* H-terminated Si(100)-(2×1), one H per dimer atom, etch step (*Ge)(*Si)(*SiH)SiH + H2O2(g) → (*Ge)(*Si)SiH(OH) + *SiH(OH) (H2O2 breaking the Si-Si dimer bond; Ge in place of one of the site's Si neighbours), 1.18 nm² cell: HSE06-D3(BJ)//r²SCAN+rVV10 (remark: not checked against measurements) adsorption energy before reaction (negative if bound) -0.21 eV, reaction energy (from the separated reactants to the product) -5.16 eV